Simulation summary

| formula | symmetry | system | method | remark | result |
|---|---|---|---|---|---|
| monoclinic HfO₂ | P2₁/c | Si-Si pair (Si(Hf)–Si(Hf)), charge 0, C1 symmetry, atom: the defect's Si with the longer distance to its nearest O, with 5 O as neighbours | r2SCAN meta-GGA | - | highest single-atom vibrational wavenumber with all other atoms frozen 536 cm-1; middle principal Einstein frequency of the atom with the rest of the lattice held fixed 492 cm-1; lowest principal Einstein frequency of the atom with the rest of the lattice held fixed 413 cm-1 |
| 4H-SiC | - | vacancy-H pair (V(C)–Hᵢ), 4H polytype, charge +1, Cs symmetry, atom: the defect's H, with 2 Si as neighbours | r2SCAN meta-GGA | may depend on the cell's size and k-points | highest single-atom vibrational wavenumber with all other atoms frozen 1588 cm-1; middle principal Einstein frequency of the atom with the rest of the lattice held fixed 897 cm-1; lowest principal Einstein frequency of the atom with the rest of the lattice held fixed 885 cm-1 |
| diamond cubic Si | - | Sb-N pair (Sb(Si)–Nᵢ), charge +2, Cs symmetry, atom: the defect's N, with 3 Si as neighbours | r2SCAN meta-GGA | - | highest single-atom vibrational wavenumber with all other atoms frozen 767 cm-1; middle principal Einstein frequency of the atom with the rest of the lattice held fixed 745 cm-1; lowest principal Einstein frequency of the atom with the rest of the lattice held fixed 263 cm-1 |
| α-quartz SiO₂ | P3₂21 | F-vacancy pair (F(O)–V(Si)), charge 0, C1 symmetry, atom: the defect's O, with 1 O and 1 Si as neighbours | r2SCAN meta-GGA | - | highest single-atom vibrational wavenumber with all other atoms frozen 722 cm-1; middle principal Einstein frequency of the atom with the rest of the lattice held fixed 581 cm-1; lowest principal Einstein frequency of the atom with the rest of the lattice held fixed 277 cm-1 |
| diamond-cubic Ge | Fd3̄m | H interstitial, at the measured lattice, charge -1, C3v symmetry, atom: the defect's H, with 1 Ge as neighbours | r2SCAN meta-GGA | the cell may be too small | highest single-atom vibrational wavenumber with all other atoms frozen 1423 cm-1; middle principal Einstein frequency of the atom with the rest of the lattice held fixed 743 cm-1; lowest principal Einstein frequency of the atom with the rest of the lattice held fixed 741 cm-1 |
| monoclinic Ga₂O₃ | - | Be-C pair (Be(Ga)–C(O)), charge +3, at a 6-fold site of Ga and a 4-fold site of O, C1 but nearly Cs symmetry, atom: the defect's C, with 2 O and 1 Ga as neighbours | r2SCAN meta-GGA | - | highest single-atom vibrational wavenumber with all other atoms frozen 1131 cm-1; middle principal Einstein frequency of the atom with the rest of the lattice held fixed 1020 cm-1; lowest principal Einstein frequency of the atom with the rest of the lattice held fixed 520 cm-1 |
| beta-Si₃N₄ | - | C-C pair (C(N)–C(Si)), charge -3, C1 symmetry, atom: one of the defect's two C, with 1 C and 2 Si as neighbours | r2SCAN meta-GGA | further local modes may be missing | highest single-atom vibrational wavenumber with all other atoms frozen 1160 cm-1; middle principal Einstein frequency of the atom with the rest of the lattice held fixed 833 cm-1; lowest principal Einstein frequency of the atom with the rest of the lattice held fixed 478 cm-1 |
| wurtzite AlN | P6₃mc | Si substitutional on Al, charge +1, C3v symmetry, atom: the defect's Si, with 4 N as neighbours | RPBE at r2SCAN's lattice | - | highest single-atom vibrational wavenumber with all other atoms frozen 547 cm-1 |
| alpha-Al₂O₃ | - | H interstitial, charge +1, C1 symmetry, atom: the defect's H, with 1 O as neighbours | r2SCAN meta-GGA | - | highest single-atom vibrational wavenumber with all other atoms frozen 3038 cm-1; middle principal Einstein frequency of the atom with the rest of the lattice held fixed 1267 cm-1; lowest principal Einstein frequency of the atom with the rest of the lattice held fixed 877 cm-1 |
| InGaZnO₄ | P2/m | Li-Si pair (Li(Zn)–Si(Ga)), Ga and Zn ordered in rows, charge 0, C1 symmetry, atom: the defect's Si, with 4 O as neighbours | r2SCAN meta-GGA | - | highest single-atom vibrational wavenumber with all other atoms frozen 663 cm-1; middle principal Einstein frequency of the atom with the rest of the lattice held fixed 640 cm-1; lowest principal Einstein frequency of the atom with the rest of the lattice held fixed 523 cm-1 |